## non-crystalline TiO2 with 4.1 surface OH groups per square nanometer, tricarbonyl(trimethylenemethane)ruthenium adsorbed on a full inhibitor layer of aniline (bound by aniline + OH* → C6H6N* + H2O; 2.7 per nm²), less one molecule per cell,, 1.46 nm² supercell
transition-state theory on HSE06-D3(BJ)//r2SCAN+rVV10 results
remark: not checked against measurements; one patch of a glass that a learned potential made; with estimated vibrations
Arrhenius activation energy for molecular desorption (250 °C): 0.73 eV
log10 of the rate constant for non-dissociative desorption in s⁻¹ at 150 °C: 8.8
log10 of the rate constant for non-dissociative desorption in s⁻¹ at 250 °C: 10.5
log10 of the rate constant for non-dissociative desorption in s⁻¹ at 350 °C: 11.6

## Br adsorbed on clean NiAl(110), coverage 17.3 nm⁻², 0.92 nm² surface cell
r2SCAN+rVV10 results
remark: a rebuilt layer, which a real surface needn't reach; this method missed its lab check on level shifts
φ: 5.27 eV
change in surface work function compared with the surface before modification: 0.40 eV